{"formula": "lanthanum sesquioxide (100) surface", "sg": "Pbcn", "xc": "r2SCAN", "remark": "on (100), next to La and O", "barrier to splitting gaseous H2 in r2SCAN [eV]": 0.13, "barrier to splitting adsorbed H2 in r2SCAN [eV]": 0.27, "transition-state energy for splitting H2 in r2SCAN [eV]": 0.13, "energy of H2's fragments side by side in r2SCAN [eV]": -0.23}
{"formula": "Ga5ZnNiCo (111) surface", "sg": "Pmn21", "xc": "r2SCAN", "remark": "on the CoGa2 side of (111), with the saddle 0.81 eV below the gas", "barrier to splitting gaseous H2 in r2SCAN [eV]": 0}
{"formula": "SnNi2Mg3 (111) surface", "sg": "Fd-3m", "xc": "r2SCAN", "remark": "on (111), next to Mg and Ni", "barrier to splitting gaseous H2 in r2SCAN [eV]": 0.47, "transition-state energy for splitting H2 in r2SCAN [eV]": 0.47, "energy of H2's fragments side by side in r2SCAN [eV]": -0.75}
{"formula": "Zr2GeSiSe2 (001) surface", "sg": "P-4m2", "xc": "r2SCAN", "remark": "on (001), nearest to Se and Zr", "barrier to splitting gaseous H2 in r2SCAN [eV]": 1.98, "transition-state energy for splitting H2 in r2SCAN [eV]": 1.98, "energy of H2's fragments side by side in r2SCAN [eV]": 1.72}
{"formula": "Ba4Nb2O9", "sg": "P321", "case": "(10-10) surface", "xc": "the study of a molecule's splitting in DFT (r2SCAN, on a path from the gas that only a learned potential relaxed)", "remark": "on (10−10)", "barrier to splitting gaseous H2 in r2SCAN [eV]": 0}
{"formula": "WRbO3 (111) surface", "sg": "Fd-3m", "xc": "the study of a molecule's splitting in DFT (r2SCAN, on a path from the gas that only a learned potential relaxed)", "remark": "on the first side of (111)", "barrier to splitting gaseous H2 in r2SCAN [eV]": 0}